[transition-state theory on rev-vdW-DF2//r²SCAN+rVV10 (no better than guessing on published processes)] bare Pt(111) as against amorphous SiO2 with 4.1 × 10¹⁴ OH/cm², initial uptake of tricarbonyl(trimethylenemethane)ruthenium after the inhibitor butanethiol (100 Pa; a layer with a one-molecule gap in each cell wherever it stays), at 10 Pa precursor (remark: this method missed its lab check on sticking probabilities; first steps on ideal surfaces, not a film's selectivity; one patch of a glass that a learned potential made; the limits are for a further step that takes 1 s or no time; the reference surface relaxed to a lower form; the slab has a lower form; this approach missed its lab check on selectivity; uptake on Pt(111) is rough): log10 uptake-rate ratio, Pt(111) over SiO2, at 150 °C (lower bound) = -8.1, log10 uptake-rate ratio, Pt(111) over SiO2, at 250 °C (lower bound) = -6.8, log10 uptake-rate ratio, Pt(111) over SiO2, at 350 °C (lower bound) = -5.8, upper bound on log10 of the uptake-rate ratio, Pt(111) to SiO2, at 150 °C = -1.6, upper bound on log10 of the uptake-rate ratio, Pt(111) to SiO2, at 250 °C = 0.9, upper bound on log10 of the uptake-rate ratio, Pt(111) to SiO2, at 350 °C = 2.7